Computed values

| Formula | Space group | Method | Volume per atom [A^3/atom] |
|---|---|---|---|
| ScHfIr4Si2 | Amm2 | r²SCAN | 15.3 |